DFT results

Calculations on H interstitial near the amorphous Al2O3/amorphous InGaZnO4 interface (within amorphous Al2O3, 5.2 Å off interface 2, attached to 1 O in charge state q = +1, to 3 Al in charge state q = -1) with TASK (remark: one site in one model; shallow levels aren't counted) yield a charge state stable throughout the band gap of amorphous InGaZnO4 of 1 e.

Calculations on near-interfacial V_O in an amorphous SiO2/InGaZnO4 bilayer, both layers amorphous (0.3 Å deep in the a-SiO2 layer measured from interface 1, bonded to 1 In, 1 Si and 1 Zn) with HSE06 (remark: one site in one model; shallow levels aren't counted; a nearby site is lower; a lower state of another sort isn't counted) yield a charge state stable throughout the band gap of amorphous InGaZnO4 of 2 e.